formula; symmetry; case; functional; result
CaMg30VO32; P4/mmm; -; r²SCAN+U; "ω_max 717 cm-1; zone-center wavenumber ν_LO of the highest longitudinal mode 700 cm-1; average phonon frequency 393 cm-1; Debye temperature Θ_D based on the mean phonon frequency ⟨ω⟩ 754 K; max. phononic bandgap width 8 cm-1; zero-point energy (ZPE) 73.1 meV per atom"
AlCuSeS; I2_12_12_1, No. 24; conduction-band electrons; HSE06 + spin-orbit coupling; "thermopower at 600 K for a doping level of 1e+18 cm⁻³ -411 uV/K; thermopower at 600 K for a doping level of 1e+19 cm⁻³ -225 uV/K; thermopower at 600 K for a doping level of 1e+20 cm⁻³ -107 uV/K"
AgNbP2O8; C2/m, No. 12; conduction-band electrons; r²SCAN + spin-orbit coupling; "thermopower at 300 K for a doping level of 1e+18 cm⁻³ -614 uV/K; thermopower at 300 K for a doping level of 1e+19 cm⁻³ -416 uV/K; thermopower at 300 K for a doping level of 1e+20 cm⁻³ -229 uV/K; thermopower at 300 K for a doping level of 1e+21 cm⁻³ -91 uV/K"
Bi2MgTiO6 (bismuth magnesium titanate); P1, No. 1; -; r2SCAN; "powder d_eff 6.49 pm/V; largest nonlinear optical coefficient d with fundamental and second harmonic polarised in the same direction 11.0 pm/V; Miller δ 0.104 pm/V"